{"compound": "Hg2OCl", "space_group": "P-1", "system": "Ga substituting for Hg (2-fold site), 1 in 16", "method": "PBEsol", "substitution energy [eV]": -1.20}